Calculations on Co₂GaB in Cmcm, #63 with r²SCAN yield a net moment of 0.49 μB/atom.
With r2SCAN+U, we obtain for Ti2WO6 in Cmmm a net moment of 0.00 μB/atom.
Calculations on CaAlC₂ in R3̄m, #166 with r²SCAN yield a net moment of 0.00 μB/atom.
Calculations on AgAlO₂ in P2/m, #10 with r²SCAN yield a net moment of 0.00 μB/atom.
Calculations on AuSbS₃ in P31m, #157 with r2SCAN+rVV10 yield a net moment of 0.00 μB/atom.
Calculations on Mn₃SiSe₅ in C2/m, #12 with r2SCAN+rVV10 (remark: the magnetic order is undecided) yield a net moment of 0.44 μB/atom.
Calculations on GaSbS₃ in Pnma, #62 with optB86b-vdW yield a net moment of 0.00 μB/atom.
With r²SCAN, we obtain for FePdPt in C2/m, #12 a net moment of 1.38 μB/atom.
With r2SCAN+U, we obtain for Fe₃InRh₂O₉ in R3̄c, #167 a net moment of 0.00 μB/atom.
Calculations on Pd3Te in I-4 with r²SCAN yield a net moment of 0.00 μB/atom.
With r2SCAN+rVV10, we obtain for ZnInPTe in P3m1, #156 a net moment of 0.00 μB/atom.
Calculations on K₂Fe₂VO₅(PO₄) in C2/m, #12 with r2SCAN+U yield a net moment of 0.00 μB/atom.
Calculations on CsCoO2 in I-42d with r2SCAN+U yield a net moment of 0.00 μB/atom.
With r²SCAN, we obtain for In4C in P-3m1 a net moment of 0.00 μB/atom.
With r²SCAN, we obtain for K₃(TeO₃)I in P3, #143 a net moment of 0.00 μB/atom.
Calculations on ZnSc₂CrO₆ in Ibca, #73 with r2SCAN+U (remark: the magnetic order is undecided) yield a net moment of 0.20 μB/atom.